GdS2 in P21/c by HSE06 (remark: without scattering by spins) => HSE06 lattice thermal conductivity in the a direction at 300 K from the phonon BTE 2.63 W/(m·K), HSE06-BTE κ_l ∥ b at 300 K 2.88 W/(m·K), lattice thermal conductivity along the c axis at 300 K (BTE, HSE06) 2.73 W/(m·K), average isotopically pure lattice thermal conductivity at 300 K (BTE, HSE06) 2.77 W/(m·K), phonon thermal conductivity in the direction of highest conductivity at 300 K from HSE06 Boltzmann transport calculations 2.88 W/(m·K)
Ge2Te3 in P-31m by HSE06+D3 (remark: without scattering by electrons) => HSE06 lattice thermal conductivity in the a direction at 300 K from the phonon BTE 2.13 W/(m·K), HSE06-BTE κ_l ∥ b at 300 K 2.13 W/(m·K), lattice thermal conductivity along the c axis at 300 K (BTE, HSE06) 1.54 W/(m·K), phonon thermal conductivity in the direction of highest conductivity at 300 K from HSE06 Boltzmann transport calculations 2.13 W/(m·K), average isotopically pure lattice thermal conductivity at 300 K (BTE, HSE06) 1.95 W/(m·K)